Calculated properties

According to r²SCAN+rVV10, the band of the Si-Cl stretch of Cl bonded to Si (mixed with the motion of the slab's own bonds; one mode per cell) at the reacting site before the step Cl* + H* → HCl(g) (with one atom from each of two neighbouring top atoms that aren't dimerised (SiH-Cl and GeH-H); each site atom also has an outer H) on otherwise H-passivated Si(001)-(2×1) surface (2.4 nm² cell) has a harmonic wavenumber of 532 cm-1 and a harmonic wavenumber with D in place of H of 525 cm-1.
According to r²SCAN+rVV10, a gain peak (mostly the C-O stretch of CO bonded to Mo; the 2nd highest in wavenumber of 4 such) in the infrared difference spectrum (after less before, reacting groups only, field normal to the surface, 20 cm-1 line width) of the step Mo(CO)6 → Mo(CO)5* + CO on hydroxylated (101) face of α-cristobalite SiO2 with 4.9 OH nm⁻² present as single silanols (1.6 nm² cell) (remark: such values missed their lab check in r2SCAN+rVV10; the product may have lower forms) has a harmonic wavenumber of 2017 cm-1.
According to RPBE at r²SCAN's lattice, the C_Si–C_Si complex in β-trisilicon tetranitride (space group P6_3/m) (charge -4, C1 but nearly Cs symmetry, local vibrational mode: the 3rd highest of 5 found about its light atoms) (remark: the structure may be metastable in r2SCAN; further local modes may be missing; may lie within the host's longitudinal optical band) has a harmonic wavenumber of 1160 cm-1.